Computed values

Crystal  System  Functional  Result
α-cristobalite SiO2(101) with 4.9 single silanols per nm²  reaction O-H* + Ru(PhEt)(Et-chd) → O-Ru(Et-chd)(PhEt·H)* (Ru(PhEt)(Et-chd) = (1-ethyl-1,4-cyclohexadiene)(ethylbenzene)ruthenium), 1.63 nm² cell  r2SCAN+rVV10  q_B(reacting O, TS) from Bader charge analysis -1.46 e; q_B(reacting H, TS) from Bader charge analysis 0.41 e; q_B(reacting Ru, TS) from Bader charge analysis 0.78 e; q_B(reacting C, TS) from Bader charge analysis -0.12 e
HfO2(-111) (monoclinic, hydroxylated, terminal OH 2.3/nm², bridging OH 2.3/nm²)  reaction Ru(dmbd)(CO)3 → Ru(dmbd)(CO)2* + CO (Ru(dmbd)(CO)3 = tricarbonyl(2,3-dimethylbutadiene)ruthenium), supercell area of 1.31 nm²  r2SCAN+rVV10  q_B(reacting O, TS) from Bader charge analysis -1.25 e; q_B(reacting Ru, TS) from Bader charge analysis 0.88 e; q_B(reacting C, TS) from Bader charge analysis 1.12 e